Calculated properties

| Compound | Symmetry | System | Functional | Remark | Result |
|---|---|---|---|---|---|
| Bi2Te3-type In<sub>2</sub>Te<sub>3</sub> | - | under uniaxial strain of +4.5% in the [11-20] direction | TM | - | density of states within about 0.2 eV of the Fermi level 0.270 states/eV per atom |
| NiCo2Si2 | P3m1 | - | r2SCAN | - | volume 12 Å³/atom |
| Zn<sub>5</sub>S<sub>2</sub>Se<sub>2</sub>Te | Imm2 | - | PBEsol | without LO-TO splitting | top optical phonon 305 cm-1 |
| Mg<sub>2</sub>Pd<sub>2</sub>Al | Immm | under uniaxial strain of +1% in the [001] direction | TASK | - | density of states within about 0.2 eV of the Fermi level 0.338 states/eV per atom |